DFT results

r2SCAN+rVV10 predicts that a wurtzite Al0.67Sc0.33N(0001) film sandwiched between two Pt(111) electrodes under short-circuit boundary conditions (8 cation planes thick, ordered alloy with zigzag chains of the rarer cation, fcc Pt strained to fit the film, abrupt single-domain model, polarized from bottom to top, with one N vacancy in the outermost layer at the bottom interface, one per 55 Å², neutral cell, planes counted from the interface that the polarization points away from) (remark: not checked against measurements) has an out-of-plane polar cation-anion offset in cation plane 7 of 0.52 Å and an out-of-plane polar cation-anion offset in cation plane 8 of 0.57 Å.
DFT-r2SCAN predicts that an In atom (with a share of the trapped electrons; neighbours O at 2.15, 2.16, 2.21, 2.34 and 2.35 Å; nearest metal In at 2.86 Å; 2.86 Å from the defect) at interstitial H (charge -1; as a hydroxyl; nearest metals Zn at 2.2 Å, Zn at 2.2 Å, Zn at 2.6 Å, In at 2.7 Å and In at 2.9 Å) in amorphous In-Zn oxide (In:Zn = 1:2) (remark: not checked against measurements; a learned potential made the glass; it may ionize in a larger cell; metals trap two of the electrons, and in HSE06 such forms are almost never as stable as charge +1; without the cell's charged background, about 0.2 eV higher per unit of positive charge; with the core hole its sign may differ) has an initial-state In 1s binding-energy shift (relative to its element's mean in the defect-free film) of 0.33 eV and an initial-state In 1s binding-energy shift (relative to the same atom without the defect) of 0.19 eV.
DFT-r2SCAN predicts that Ga-site W with added F close to the a-HfO2/a-InGaZnO4 interface (6.1 Å into the amorphous InGaZnO4 from interface 1) (remark: one site in one model; includes a wider rearrangement of the stack; an unsure charge correction; not checked against measurements) has a passivation reaction energy (negative if exothermic) exchanging atoms with F2 molecules (Fermi level at mid-gap of amorphous InGaZnO4) of -1.72 eV and a passivation reaction energy (negative if exothermic) from HF, releasing 1/2 H2 (Fermi level at mid-gap of amorphous InGaZnO4) of 1.10 eV.
r2SCAN+rVV10//rev-vdW-DF2 gives the reaction Hf(CH3O)(MeCp)2(CH3)* → Hf(CH3O)(MeCp)2(CH2)* + H* on Si-terminated HfSi(210) (axes b < c < a) (remark: this method puts whole depositions too far uphill) a reaction energy (each species adsorbed separately) of -0.36 eV.
DFT-r2SCAN predicts that an Al atom replacing Si at the coincident-lattice interface between tetragonal MoSi2(110) and the (0001) face of Ti (substituting on the most compressed Si site, one solute atom per 0.71 nm², matched at 4:9 surface cells, rotated by 0.1°, Ti strained by 2.8% and 2.5%) (remark: not checked against measurements; an idealized interface, with no sites tried inside the Ti; a lower structure may exist) has a segregation energy from a substitutional site in bulk MoSi2 (negative if bound) of 0.64 eV.
DFT-HSE06 predicts that C on O's site in hexagonal La2O3 (P-3m1) (net spin 1 μB at charge -1 and 0 μB at charge -2) (remark: the host also self-traps holes; such values missed their lab check) has an emission width at 0 K (hole capture at charge -2) of 0.41 eV.
ωB97X-D3(BJ) predicts that the transition state of the gas-phase protolysis Pt(MeCp)(CH3)Cl2 + HCl → Pt(MeCp)Cl3 + CH4 (singlet path, step 2 of 2) has a H-C distance (bond that the reaction forms) of 1.12 Å and a H-C Mayer bond order (bond that the reaction forms) of 0.82.
RPBE on r2SCAN geometries gives Pt at an Ta site in a-Ta39Al14N47 (mean over sites) (remark: not checked against measurements; a learned potential made the glass; some hops don't start from their lowest state; some hops differ from the host atom's; sites were chosen for an easy hop of the host's atom) a binding energy to a neighbouring Ta vacancy (positive if they attract) of -0.49 eV and an activation energy of the vacancy hop relative to Ta's own (barrier difference less binding) of 0.17 eV.
r2SCAN on r2SCAN+rVV10 geometries gives reacted HfCl4 (split into Cl3Hf (on Ga and O) and Cl (on Ga)) on bare β-Ga2O3(010) (coverage 0.73 per nm²) (remark: the surface is metastable, as it has a lower form; other products may be lower) a shift of the vacuum level by the adsorbate (relative to the adsorbate-free surface) of 0.59 eV.
DFT-r2SCAN gives La on Zr's site next to a vacancy of O in HfZrO4 (Pc) (on the O site with 1 Hf + 2 Zr neighbours at a mean 2.11 Å, net spin 1 μB at charge +2 and 0 μB at charge +1) (remark: one charge would lose its carrier to a band; from an extrapolated curve; such values missed their lab check) a relaxation energy (charge +2, from the geometry of charge +1) of 0.89 eV and a Huang Rhys factor (charge +2, from the geometry of charge +1) of 29.
DFT-r2SCAN predicts that polar orthorhombic (Pca21) ZrO2 with uncompensated vacancies on 3.12% of the O sites (clamped to the polar phase's (001) plane at +2% biaxial strain, in its own lowest orientation, Zr32O62 cell) (remark: not checked against measurements) has an energy relative to the polar Pca21 film of -6.7 meV per formula unit.
DFT-HSE06 gives an O vacancy near the interface of Al2O3 on In-terminated InP(001) (0.1 Å into the amorphous Al2O3 from interface 1, the upper cation-terminated (001) face of InP against Al2O3, total charge +2, reaction: H in the O vacancy + H on a nearby anion → the vacancy + H2) (remark: one path at one site in one model; the reactants have a lower arrangement; not checked against measurements) a forward barrier of 2.42 eV and a reaction energy (final less initial state) of 1.60 eV.
DFT-r2SCAN predicts that Mg on Ti's site in rutile TiO2 (P42/mnm) has a displacement of the Mg atom from the lattice site (charge 0) of 0.16 Å.
HSE06-D3(BJ)//r2SCAN+rVV10 gives the reaction BCl3 → BCl2* + Cl* (dissociative adsorption) on bare (0001) surface of α-Al2O3 (1.37 nm² cell) (remark: not checked against measurements) an adsorption energy before reaction (negative if bound) of -2.13 eV.
DFT-HSE06 gives a substitutional indium impurity at the zinc site adjacent to a substitutional sodium impurity at the zinc site in zincite (ZnO) (in its lowest form at each charge) (remark: not checked against measurements) a relaxation volume (charge 0) of 11.8 Å³, a slope of the formation energy with tensile biaxial strain in the (001) plane (charge 0) of -147 meV/%, a slope of the formation energy with tensile strain under uniaxial stress along [100] (charge 0, minimum over orientations) of -42 meV/% and a slope of the formation energy with tensile strain under uniaxial stress along [100] (charge 0, maximum over orientations) of -41 meV/%.
r2SCAN with HSE06 band edges predicts that interstitial P in ZrSiO4 (I41/amd) (remark: a lower state may be missing; the guest may have taken a host atom's site) has a highest stable charge of 5 e.
rev-vdW-DF2 gives loss of one Cl atom from adsorbed Al(CH2CHCH2)Cl2 to the surface, forming Al(CH2CHCH2)Cl* and Cl*, on Al-terminated NiAl(100) (remark: this method missed its lab check) an activation barrier from the adsorbed reactant of 0.06 eV and an energy of the transition state relative to the gas-phase reactant of -3.24 eV.
RPBE//r2SCAN+rVV10 gives the etch step (*Ge)(*Si)GeH2 + H(g) → (*Ge)GeH3 + *Si• (H• breaking the Ge-Si back bond, from the Ge side; once the site has reacted with 1 H2) on Si0.5Ge0.5(100)-(2×1), with one H on each dimer atom (at a site with one Ge that starts bonded to H at 1.53, H at 1.54, Si at 2.39 and Ge at 2.43 Å, whose 2.39 Å bond breaks, 1.22 nm² cell) (remark: not checked against measurements; one random arrangement of the alloy) a reaction energy (from the separated reactants to the product) of -0.89 eV.
r2SCAN on HSE06 geometries gives a substitutional carbon impurity at the boron site adjacent to a substitutional carbon impurity at the boron site in cubic BN (charge -1, spin 1/2, about C1 symmetry, nucleus: B with 4 N at 1.55 to 1.59 Å, 2.61 Å from the atom with the most spin) (remark: this charge is never the stable one) a quadrupole coupling eQVzz/h of ¹¹B of 0.60 MHz and a net spin on the atom (in its Voronoi cell) of 0.024 electrons.
harmonic transition-state theory on r2SCAN+rVV10//rev-vdW-DF2 predicts that N–O bond scission of NO* to N* + O* over Ir(100) (remark: the same calculation in rev-vdW-DF2 missed its lab check on barriers) has a log10 of the forward rate constant in s⁻¹ (200 °C) of 10.3, a log10 of the forward rate constant in s⁻¹ (300 °C) of 10.6, a log10 of the forward rate constant in s⁻¹ (400 °C) of 10.9 and a log10 of the backward rate constant in s⁻¹ (300 °C, per site at unit coverages) of 3.3.
PW6B95-D3(BJ)//ωB97X-D3(BJ) predicts that the reaction of Rh(C5H7O2)(cod) with SiCl4 in the gas phase to give Rh(cod)Cl and SiCl3OC(CH3)(CHC(CH3)(O)) (acac: acetylacetonate, cod: 1,5-cyclooctadiene) (remark: not checked against measurements) has a transition-state enthalpy at 298 K (relative to the separated reactants, singlet path, step 2 of 2) of 15.3 kJ/mol.
ωB97M-V/SMD//B3LYP-D4 predicts that the second transition state in the aqueous cleavage of the Si-O bond of Si(OH)2-O in the ring Si(OH)2O(SiH2O)2 (a cluster model of strained SiO2) by HF2⁻ with NH4⁺ (3 further explicit waters, etchant at 1 mol/L, its parts already together, associative path; at this point: Si-O breaks and 2 H transfers) has a Si-O Wiberg bond order (bond to the leaving group) of 0.24, an intrinsic atomic orbital charge on the central Si of 1.94 e and an intrinsic atomic orbital charge on the leaving O of -1.00 e.
r2SCAN+rVV10 predicts that rocksalt MgO with 1 Ga_Mg and 1 Li_Mg per 16 f.u. (lowest arrangement found, stress-free, space group I4/mmm, pseudocubic axes a ≤ b ≤ c) (remark: not checked against measurements) has a lattice constant a of 4.178 Å, a lattice constant b of 4.178 Å, a lattice constant c of 4.182 Å and a volume per formula unit of 18.25 Å³.
HSE06-D3(BJ)//r2SCAN+rVV10 predicts that the etch step (*Si)SiF3 + F2(g) → *SiF + SiF4(g) (F2 breaking the last Si-Si back bond; once the site has reacted with 2 F2) on Si(110), with one F on each top Si atom (1.25 nm² cell) (remark: its k-points omit Γ, so the gap may be too wide) has a calculated gap of the thin slab with its surface states (before the step) of 2.46 eV, a highest occupied level of the slab (before the step, relative to vacuum) of -7.42 eV and a lowest unoccupied level of the slab (before the step, relative to vacuum) of -4.96 eV.